According to r²SCAN, rhombohedral LaAuAl4Ge2 in R-3m has a bulk modulus of 88 GPa. According to r²SCAN, Ba2LaBiO6 in P21/c has a r2SCAN gap without the coupling of 2.66 eV. In the lab, Ba2LaBiO6 (phase not stated) shows an optical gap of 1.77 eV (powder, diffuse reflectance).